Computed values

| Compound | Symmetry | System | Method | Remark | Result |
|---|---|---|---|---|---|
| MgF2 | No. 136 | rutile-type, tension parallel to [110] (other stress components fully relaxed) | RPBE | the same calculation in r2SCAN missed its lab check; in r2SCAN an instability sets in before the peak | ideal tensile strength (ITS, first local maximum in true stress) 9.66 GPa |
| SiF3I···AlFI2 product complex formed by gas-phase ligand exchange between SiF4 and AlI3 | - | singlet state | ωB97X-D3(BJ) | - | Si–F separation for the bond that undergoes scission in the reaction 3.01 Å; Mayer bond order of the Si–F bond broken in the reaction 0.04; Al–I separation for the bond that undergoes scission in the reaction 4.11 Å; Mayer bond order of the Al–I bond broken in the reaction 0.00; Si-I internuclear distance for the bond formed in going from reactants to products 2.34 Å; Si-I MBO (bond formed on reaction) 1.35 |
| C-type Y2O3 | - | vanadium substitutional on Y, on Y bonded to 6 O at 2.28 Å on average, magnetization 0 μB per cell at charge +2 and 1 μB per cell at charge +1 | r²SCAN | the host also self-traps holes; such barriers missed their lab check, and real ones can be far lower | classical hole-capture energy barrier from the crossing of the configuration-coordinate curves, initial charge +1 0.10 eV; Marcus activation energy for hole capture by the defect in charge state +1 0.05 eV |
| baddeleyite-type HfO2 | - | complex of a Nb substitutional on Hf and a S substitutional on O, charge 0, spin 1/2, on the O site with 3 Hf at a mean 2.08 Å, about C1 symmetry, nucleus: O with 2 Hf at 2.07 to 2.08 Å and 1 Nb at 2.09 Å, 2.09 Å from the atom with the most spin | PBEsol on HSE06 geometries | - | isotropic part of the ¹⁷O hyperfine tensor 2.94 MHz; ¹⁷O anisotropic hfi parameter (A∥ − a)/2 -3.91 MHz; spin density integrated over the atom's Voronoi cell 0.042 electrons |
| Mo(110), with half a layer of O in threefold hollows (2×1) | - | C atom (in C5H7O2; bonded to 3 H and C; one of 2 alike) of reacted acetylacetone (enol) (split into C5H7O2 (on Mo) and H (on Mo)), coverage 0.89 per nm² | PBEsol ΔSCF on r2SCAN+rVV10 geometries | not checked against measurements; other products may be lower | core-level C 1s binding-energy shift (relative to C bonded to 3 H and C in gaseous Hacac, a mean over 2 such atoms, after adding the adsorbate-free surface's work function) -0.72 eV |
| rutile GeO2:H (P42/mnm) with H_O on 2.08% of O sites, 1.5×10²¹ cm⁻³ | - | neutral dopants in a periodic supercell, undoped r2SCAN lattice parameters, without SOC | HSE06 on r2SCAN geometries | not checked against measurements | band-unfolding weight on the Fermi surface 57 %; fraction of the band's weight on hydrogen at the Fermi surface 0.7 %; fraction of the band on the replaced host atom prior to doping, at the Fermi surface 0.9 % |
| GaAs | - | complex of a N substitutional on As and a Te substitutional on As, charge +1, Cs symmetry, local vibrational mode: the 2nd highest of 3 | r²SCAN | - | harmonic vibrational frequency 444 cm-1; harmonic vibrational frequency (64-site supercell, single k-point) 449 cm-1; harmonic wavenumber after ¹⁴N → ¹⁵N isotopic substitution at the defect N atom 430 cm-1 |
| rearranged form of fluorinated α-Al2O3(1-102), with terminal F and bridging F, after replacing 3.3 O per nm² by 2 F each | - | reaction O(surface) + F2(g) → 2 F(surface) + 1/2 O2(g), 1.22 nm² supercell | rev-vdW-DF2//r2SCAN+rVV10 | not checked against measurements; a rebuilt layer, which a real surface needn't reach | ΔE_r averaged over coverage from 0 to this value -4.53 eV |
| reaction HfNI* + H* → HfN* + HI* on Hf/N-terminated HfN(100) | - | - | harmonic transition-state theory on optB88-vdW//rev-vdW-DF2 | the same calculation in rev-vdW-DF2 missed its lab check on barriers; freeing the products takes more than this barrier; the path's real top is probably higher; only an estimate, as no saddle converged; a reactant or product has no intact minimum | log10 of the forward rate constant in s⁻¹ at 200 °C, per site at unit coverages -16.5; log10 of the forward rate constant in s⁻¹ at 300 °C, per site at unit coverages -11.5; log10 of the forward rate constant in s⁻¹ at 400 °C, per site at unit coverages -8.0 |
| Si3Ge (P-4m2) with Pb on 4.17% of the Si sites (1.5×10²¹ cm⁻³) | - | ordered alloy, periodic array of neutral dopants, site beside 2 Si and 2 Ge, at the undoped r2SCAN lattice, site symmetry mm2, no spin-orbit coupling | LAK on r2SCAN geometries | not checked against measurements; another form is close in energy, and other methods may prefer it | change in VBM energy due to doping, with the host atom cores as reference 0.134 eV; band-unfolding weight of the VBM state 91 %; Pb character at the top of the valence band 8.3 %; ΔE_C on doping (host-core aligned) 0.013 eV; CBM spectral weight 96 %; Pb share of the CB edge 2.0 % |
| amorphous oxide with a metal composition of In:Ga:Zn = 3:1:1 | - | Zn atom (neighbours O at 1.90, 1.91 and 1.94 Å; nearest metal In at 2.97 Å; 3.68 Å from the defect) at interstitial H (charge +1; as a hydroxyl; nearest metals Ga at 2.4 Å, In at 2.6 Å, In at 2.7 Å, Zn at 2.8 Å and In at 3.0 Å) | r²SCAN | such values missed their lab check; a learned potential made the glass | QCC C_Q for Zn-67 48.1 MHz; electric field gradient asymmetry parameter 0.16 |
| a-Hf0.5Zr0.5O2 on a-SiO2 | - | O atom (bonded to 1 Si at 1.60 Å and 1 Hf at 2.00 Å with an angle of 101°; 2.3 Å from the defect's centre; 1.4 Å into the amorphous SiO2 from the interface) at interstitial H (charge -1; 2.5 Å into the amorphous SiO2 from the interface) in a stack | r2SCAN ΔSCF on HSE06 geometries | atoms' shifts narrowly missed their lab check; one small model of the interface; includes this model's interface dipole | E_B − ⟨E_B⟩ for O 1s (average taken inside the amorphous Hf0.5Zr0.5O2 without the defect) -0.10 eV |
| TiO2 | No. 141 | anatase, [001] tension, other stress components zero | r²SCAN | - | stored elastic energy at 1% elongation 0.5 meV atom⁻¹; stored elastic energy at 2.5% elongation 2.6 meV atom⁻¹; stored elastic energy at 5% elongation 10.1 meV atom⁻¹; stored elastic energy at 7.5% elongation 22.0 meV atom⁻¹; stored elastic energy at 10% elongation 37.9 meV atom⁻¹; stored elastic energy at 12.5% elongation 57.6 meV atom⁻¹ |
| polar orthorhombic (Pca21) HfO2 with Y on 12.5% of the cation sites and compensating vacancies on 3.12% of the O sites, with the dopants clustered on neighbouring sites | - | stress-free, Hf28Y4O62 cell, uniform polarization reversal with the polar and spacer layers swapping roles | r²SCAN | not checked against measurements | ferroelectric switching energy barrier 54.7 meV per formula unit; E_reversed − E_initial (dopants fixed in place) 43.0 meV per formula unit; switched charge density along c divided by two (P_s) 41.3 μC/cm2 |
| beta-Ga2O3 | - | complex of a Ca substitutional on Ga and the Li interstitial, charge +1, spin 1/2, on the Ga site with 6 O at a mean 2.00 Å, about C1 symmetry, nucleus: Ga with 4 O at 1.80 to 1.91 Å, 1.91 Å from the atom with the most spin | PBEsol on HSE06 geometries | - | ⁶⁹Ga quadrupolar coupling constant C_Q 27.8 MHz; spin density integrated over the atom's Voronoi cell -0.003 electrons |
| bare Ge(001)-2×1 | - | band of the Ge-H stretch of GeH bonded to three Ge (one mode per cell) at the reacting site after the step SiH2Cl2(g) → SiHCl2* + H* (at the two atoms of one dimer (bare Ge and bare Ge)), 2.6 nm² surface cell | rev-vdW-DF2 | the product may have lower forms | mean length of the bonds involved in the stretch 1.561 Å |
| GaF3(01-12) at its fivefold site | - | ligand transfer F* + GeCl4 → Cl* + GeFCl3, which hands Cl to a top Ga atom (originally bonded to 5 F), 2.01 nm² cell | RPBE//r2SCAN+rVV10 | not checked against measurements; the ligand ends on another atom | reaction energy from the most stable bound state found to the separated products 0.10 eV |
| Si2H6/CoSi(100) adsorption system (Co/Si-terminated, 3.4 CO/nm² preadsorbed) | - | supercell area of 1.17 nm² | RPBE//rev-vdW-DF2 | the same calculation in rev-vdW-DF2 missed its lab check on clean surfaces; it may split as it lands | surface binding energy of the adsorbate, E_b (negative if bound) -1.27 eV |
| molecular O2 at an interstitial site in a-In-Zn-O (In:Zn atomic ratio 2:1) | - | mean over sites beside voids | r²SCAN | a learned potential made the glass; not checked against measurements, and a related check on crystals missed | correlation energy U 0.22 eV |
| reaction Si2H6* → 2 SiH3* on Si-terminated CoSi2(111) precovered with 3.4 (EtCp) per nm² | - | supercell area of 1.49 nm² | r2SCAN+rVV10//rev-vdW-DF2 | the same calculation in rev-vdW-DF2 missed its lab check on clean surfaces' barriers; the layer has a lower arrangement that the search missed; DFT didn't follow the whole path | activation energy (E_a) relative to the adsorbed reactant state 2.12 eV; transition-state energy relative to the gas-phase reactant 1.76 eV |
| zinc-blende InP | F-43m | B on In's site next to interstitial H, charge +1, C3v symmetry, local vibrational mode: the 2nd highest of 10, 2-fold degenerate | r²SCAN | - | fractional contribution of the defect's boron atom to the kinetic energy of the mode 0.83; kinetic energy fraction of the mode localised on the largest contributor of the 3 P neighbours at 1.97 Å from the defect B 0.05; kinetic energy fraction of the mode localized on the 2nd largest contributor of the 3 P neighbors at 1.97 Å from the defect B 0.05; mode KE fraction on one P at 1.97 Å from defect B (3rd highest of 3 values) 0.05 |
| bare Rh(111) | - | ordered monolayer of the phosphonic acid C6H6F9O3P (R-PO(OH)2 → RPO3H* + ½ H2, R = 1H,1H,2H,2H-perfluorohexyl) | optB88-vdW on rev-vdW-DF2 geometries | not checked against measurements; a small difference, which magnifies errors | grafting energy per additional molecule between grafting densities of 2.30 and 2.68 nm⁻² (negative = favourable) -3.2 eV; grafting energy per additional molecule between grafting densities of 2.68 and 3.22 nm⁻² (negative = favourable) -2.7 eV |
| gaseous Mg(EtCp)F | - | name: (ethylcyclopentadienyl)fluoromagnesium | binary-encounter-Bethe (BEB) theory on G0W0 levels//ωB97X-D3(BJ) | not checked against measurements | total electron impact ionisation cross-section at 10 eV 0.357 Å²; total electron impact ionisation cross-section at 12 eV 1.07 Å²; total electron impact ionisation cross-section at 15 eV 2.98 Å²; total electron impact ionisation cross-section at 20 eV 7.41 Å²; total electron impact ionisation cross-section at 30 eV 14.0 Å²; total electron impact ionisation cross-section at 50 eV 19.4 Å² |
| bare rutile-phase GeO2(110) slab | - | reaction Ge(acac)2* + Hacac(g) → Ge(acac)3* + H* (on O) at a top Ge atom (originally bonded to 5 O), 1.43 nm² supercell | ωB97M-V//r2SCAN+rVV10 | not checked against measurements; a state may be metastable; crowded by its periodic images; sensitive to the slab's thickness | energy change on ligand uptake -1.63 eV |
| C at the Σ5 symmetric tilt grain boundary with [001] tilt axis and (210) GB plane in bcc W | - | solute concentration at the boundary of 1 atom/0.90 nm² | r²SCAN | only its sign was checked against measurements | Rice-Wang embrittlement energy per solute atom, signed negative for embrittlers and positive for cohesion enhancers, solute at its lowest-energy site on either fracture surface -0.53 eV; change in ideal work of separation per area, solute in its most stable free-surface site on either side -0.09 J/m^2 |
| TaH2(CH3)3···AlH2Cl product complex formed by gas-phase ligand exchange between TaH(CH3)3Cl and AlH3 | - | singlet state | ωB97X-D3(BJ) | - | Ta–Cl separation for the bond that undergoes scission in the reaction 4.19 Å; Mayer bond order of the Ta–Cl bond broken in the reaction 0.03; Al–H separation for the bond that undergoes scission in the reaction 2.00 Å; Mayer bond order of the Al–H bond broken in the reaction 0.22; Ta-H internuclear distance for the bond formed in going from reactants to products 1.79 Å; Ta-H MBO (bond formed on reaction) 0.74 |
| a 5-atom Ru cluster on monolayer MoTe2 | - | lowest form found, unreacted with the surface | r2SCAN+rVV10 | this method missed its lab check; rests on an intact structure that is metastable against reacting with the surface | energy per metal atom referenced to the bulk phase of the metal 2.79 eV; cohesive energy per atom of the adsorbed cluster, including its bonding to the surface, vs. free atoms (positive = bound) 3.88 eV; energy cost of dividing into two surface-bound clusters with 3 and 2 atoms 3.36 eV |
| RhSi | No. 62 | P interstitial migration, parallel to [010], the direction of highest diffusivity, in P2 gas at 1 bar, treated as a dilute solid solution with no compound phases, at equilibrium P replaces one Si and pushes it off its site | r2SCAN + harmonic transition-state theory | not checked against measurements; the lowest interstitial has a host atom off its site, which may take a high barrier to reach; in the undisturbed crystal it would dissolve less, bind to vacancies more strongly and perhaps move faster; one saddle of the network is mostly a move of host atoms, with an assumed prefactor; one hop wasn't confirmed by a DFT saddle, so a barrier may be higher; reaching this path from the most stable site may cost more | log10 permeability in atoms/(m·s) at 100 °C -18.2; log10 permeability in atoms/(m·s) at 400 °C -2.6; log10 permeability in atoms/(m·s) at 800 °C 4.7 |
| near-interface Si dangling bond with three N back-bonds at Si3N4 on both polar faces of Al0.25Ga0.75N | - | 1.0 Å into the amorphous Si3N4 from interface 2, the N face, (000-1), of Al0.25Ga0.75N against Si3N4, total charge 0, reaction: Si-H + HF → Si-F + H2 | r2SCAN+rVV10 | one path at one site in one model; not checked against measurements | relative energy of the initial configuration (zero: neutral passivated defect alone + gaseous HF) -0.70 eV; transition-state energy E_TS referenced to the isolated neutral passivated dangling bond and HF(g) 1.19 eV; ΔE of the final state (reference: passivated site alone at q = 0 and free HF) -0.55 eV; reaction energy at infinite separation of reactants and products -1.53 eV |
| protolytic elimination of HBr from TiH3Br + H2 to form TiH4 in the gas phase | - | - | r2SCAN-D4//ωB97X-D3(BJ) | the same calculation in ωB97M-V missed its lab check on transition metals' reaction enthalpies | reaction enthalpy ΔH_r (298 K) 213.1 kJ mol⁻¹ |
| amorphous oxide of Ga and Zn in the atomic ratio 2:1 | - | O atom (bonded to 1 Ga and 2 Zn; 3.93 Å from the defect) at interstitial H (charge -1; as H on metal; nearest metals Ga at 1.6 Å, Zn at 2.1 Å, Zn at 2.8 Å, Ga at 2.9 Å and Zn at 3.5 Å) | r²SCAN | such values missed their lab check; a learned potential made the glass; usually not the lowest form at this charge; includes a lasting rearrangement of the glass | NQCC C_Q for ¹⁷O 5.44 MHz; electric field gradient asymmetry parameter 0.45 |
| C | Fd-3m | Os on C's site, charge 0, atom: C with 3 C at 1.51 Å and 1 Os at 1.83 Å, 1.8 Å from the defect | HSE06 ΔSCF on r2SCAN geometries | such values missed their lab check; one k-point can split like atoms by about 0.3 eV | C 1s core-level shift relative to the perfect crystal -1.21 eV |